PBEsol ΔSCF on r²SCAN+rVV10 geometries gives an F atom (bonded to Cl; F-Cl 1.65 Å) of intact adsorbed ClF3 on amorphous HfO2 with 6.7 F atoms/nm² (at a coverage of 0.84/nm²) (remark: its lab check passed, but had no case like this; one small patch, and a learned potential made the glass; the surface is metastable, as it has a lower form; partly dissociated, with a bond stretched by over 18%; at best metastable, as a reacted form is lower; less sure, as electrons probably drifted into a level that the hole pulls down) a core-level F 1s binding energy (from the vacuum level of the adsorbate-free surface, calibrated to one measured line) of 691.40 eV.